First-principles data

r2SCAN with HSE06 band edges run on trigonal GaInAg2O4 in P-3m1, Sr_Ag defect, in equilibrium with the phases into which the crystal would decompose finished: ΔEf(q = +1) with the Fermi energy at the VBM = 1.05 eV, ΔEf(q = 0) with the Fermi energy at the VBM = 2.76 eV
r2SCAN+rVV10 with HSE06 band edges run on trigonal Zn2CaSb2 in P-3m1, H_i defect, in the growth that favours it most (remark: further charges may be stable) finished: ΔEf(q = +1) with the Fermi energy at the VBM = 1.65 eV, ΔEf(q = -1) with the Fermi energy at the VBM = 1.70 eV